Simulation summary

Calculations on an iron-on-manganese substitution (FeMn) in a sheet of CoMn$_2$O$_6$ (25% Fe-doped) with DFT-PBEsol (remark: not the ground state) yield a height between the outermost atoms of 1.922 Å, a mean distance from the doped site to its 6 nearest neighbours of 1.860 Å and a change in area per atom of -0.367 %. Calculations on a (110) film of Mn2CoZn (about 8 Å thick) with DFT-HSE06 yield a density of states within about 0.2 eV of the Fermi level of 0.296 states/eV per atom, a spin polarisation near the Fermi level of -2.49 % and a largest spin moment on one atom of 4.107 μB. With rev-vdW-DF2, we obtain for a platinum-on-nickel substitution (PtNi) in NiMnN$_2$ (I$\bar{4}$2d, #122) (sublattice concentration 1/8) (remark: doubtful: it includes the strain energy of another functional's geometry) a substitution energy of 1.5 eV. Calculations on an antimony-on-lead substitution (SbPb) (next to 6 S) in Pb$_3$MgS$_2$Se$_2$ (R3m, #160) (sublattice concentration 1/12) with optB88-vdW (remark: doubtful: it includes the strain energy of another functional's geometry) yield a substitution energy of 1.7 eV. Calculations on MoW$_3$Se$_2$Te$_6$ (P3m1, #156) with DFT (LDA) yield a calculated widest gap near the Fermi level of 0.284 eV and a calculated gap between filled and empty levels of 0.284 eV. With DFT-PBEsol, we obtain for a neutral tantalum monovacancy (VTa) in Ni$_3$Rh$_3$Ta$_2$ (Pmmm, #47) (simulation box of 32 atoms) a mean outward shift of the defect site's first shell of neighbours of -0.023 Å and a largest shift of a host atom of 0.062 Å. Calculations on GaGeO$_3$ (P$\bar{3}$1m, #162) with DFT-HSE06 yield a volume of 12 Å³/atom. Calculations on a sulfur-on-selenium substitution (SSe) (next to 1 Cd, 2 Hg and 1 Zn) in Zn$_3$HgCd$_2$Se$_6$ (Cm, #8) (sublattice concentration 1/18) with DFT-r2SCAN yield a substitution energy of -0.1 eV. Calculations on Zn$_5$MgB$_2$N$_6$ (I4/mmm, #139) with DFT-PBEsol yield a volume of 10 Å³/atom. Calculations on a zirconium-on-scandium substitution (ZrSc) (10-fold site) in Zn$_5$PdSc$_2$ (P2$_1$/m, #11) (sublattice concentration 1/8) with DFT-r2SCAN yield a lattice constant a of 3.534 Å, a lattice constant b of 9.045 Å, a lattice constant c of 8.546 Å, a mean distance from the doped site to its 10 nearest neighbours of 2.856 Å and a change in volume per atom of 0.041 %. Calculations on Al$_2$MoW$_5$ (P$\bar{4}$m2, #115) with r2SCAN+SOC yield a density of states within about 0.4 eV of the Fermi level of 0.389 states/eV per atom. Calculations on the (001) face of barium metatitanate (BaTiO$_3$) (P2$_1$/m, #11) (film thickness 6.3 Å) with PET-OMat-S (machine-learned potential) yield a surface energy of 0.3 J/m2.